DFT results

the reaction CH2CNCCH2* → CH2CNCCH* + H* on Co/Si-terminated CoSi2(110) was studied in RPBE//rev-vdW-DF2 (remark: not checked against measurements), where its reaction energy (each species adsorbed separately) equals 0.66 eV.
The hydrogen–oxygen complex (H_i–O_i) in bixbyite In2O3 (net spin moment: 1 μB for charge +2, 0 μB for charge +1, metastable defect configuration for charge +2) was studied in r2SCAN + one-dimensional multiphonon theory with HSE06 coupling (remark: the pair isn't bound at some charges; one charge would lose its carrier to a band; other routes probably dominate; such values missed their lab check badly, and real capture can be far faster), where its direct multiphonon capture cross-section at 300 K (electron capture at charge +2) equals 3.1e-18 cm².
Within r2SCAN+rVV10, a shorted capacitor of polar (Pca21) Hf0.5Zr0.5O2 (001) on Ti-ended TiN(111) and under Mo(110) (8 cation planes thick, ordered alloy, rock-salt TiN and bcc Mo strained to fit the film, abrupt single-domain model, polarization counted from cubic fluorite, polarized toward the top interface, planes counted from the interface that the polarization points away from) (remark: not checked against measurements) is found to have a mean cation Bader charge in cation plane 7 of 2.66 e and a mean cation Bader charge in cation plane 8 of 2.25 e.
Within r2SCAN+rVV10, SiHCl3 adsorbed on Ge(100)-(2×1), with one OH and one H on each dimer, and every OH on the same side of the row (coverage 0.78 per nm², intact) (remark: not checked against measurements; at best metastable, as a reacted form is lower in r2SCAN+rVV10) is found to have an adsorption energy (negative if bound) of -0.52 eV.
The boron–yttrium complex (B_Al–Y_Al) in 2H-AlN (charge state -1, Cs symmetry) was studied in HSE06 at r2SCAN's lattice, where its bond length B-N (the shortest at the defect) equals 1.519 Å.
Within PW6B95-D3(BJ)//ωB97X-D3(BJ), the gas-phase abstraction Si(CH3)3(N(CH3)2) + O → Si(CH3)3(N(CH2)(CH3)) + OH is found to have a reaction enthalpy at 298 K of -54.4 kJ/mol.
cyclo[CH2CHCHCHCHCH]* on Ir(100) was studied in r2SCAN+rVV10//rev-vdW-DF2 (remark: the same calculation in rev-vdW-DF2 missed its lab check), where its formation energy (against CH4(g) and H2(g)) equals 3.70 eV.
Within transition-state theory on PBEsol, a S monomer on Mo(211) (remark: the same calculation in r2SCAN+rVV10 missed its lab check on barriers; the prefactor is assumed, and may be tenfold off) is found to have a rate per path of hopping in the second easiest direction (25 °C) of 410000 s⁻¹, a rate per path of hopping in the second easiest direction (100 °C) of 1.4e+07 s⁻¹, a rate per path of hopping in the second easiest direction (250 °C) of 8.8e+08 s⁻¹ and a rate per path of hopping in the second easiest direction (400 °C) of 9.2e+09 s⁻¹.
An O atom (bonded to 1 Ga and 2 Zn at 1.80 to 1.92 Å) in amorphous Ga-Zn oxide (Ga:Zn = 1:2) (defect-free, quenched sample 3) was studied in r2SCAN with semicore states (remark: such values missed their lab check; a learned potential made the glass), where its quadrupole coupling C_Q of ¹⁷O equals 4.68 MHz.
Within PBEsol on HSE06 geometries, the niobium–zirconium complex (Nb_Hf–Zr_Hf) in baddeleyite-type HfO2 (charge -1, spin 1, about C1 symmetry, nucleus: Zr with 7 O at 1.99 to 2.28 Å, part of the defect, 3.92 Å from the atom with the most spin) is found to have a net spin on the atom (in its Voronoi cell) of 0.039 electrons.
the Sn-O bond-breaking step in wet etching of a tin-oxo resist by aqueous HF (cluster model Sn(CH3)2(OH)-OSn(OH)2CH3) (plus 3 explicit H2O, etchant conc. 1 M, route beginning with attachment of the incoming group to the metal) was studied in PBE0-D3(BJ)/SMD//B3LYP-D4 (remark: this method missed its lab check; no saddle was found, so a constrained structure stands in for it; includes the metal's uptake of water; the metal may hold too few waters; forms with a further bridge, which can be much lower, were left out), where its Gibbs energy of the third transition state relative to the separated reactants (Sn-O forms and Sn-O breaks, 25 °C) equals 2.9 kJ/mol.
The etch step Cl(g) → Cl (on its neighbour Si), with none of the surface's bonds parted (the first reaction of Cl• near the Si-Si back bond of (*GeCl)(*Si)2SiCl) on Si0.5Ge0.5(100)-(2×1) slab with every dimer atom bonded to a single Cl (near the site: one Si atom starts bonded to Si at 2.35, Ge at 2.38, Ge at 2.40, Ge at 2.40 Å, 1.22 nm² cell) was studied in RPBE//r2SCAN+rVV10 (remark: r2SCAN+rVV10 missed its lab check on barriers; another bond may react more easily; its electronic state is in doubt; one random arrangement of the alloy; semilocal DFT tends to lower or remove radicals' barriers; the etchant has already bound at the start; the saddle may be that of another motion), where its activation barrier (from the start of the path) equals -0.01 eV.